First-principles data

According to DFT-PBEsol, a (100)-oriented surface of palladium nickel silicide (PdNiSi₂) [P2₁] (9.0 Å film) has an E_surf of 1.1 J m⁻².

According to PET-OMat-S (machine-learned potential), a (010)-oriented surface of magnesium zinc oxide (MgZnO₂) [Cmmm] (7.9 Å film) has an E_surf of 2.9 J m⁻².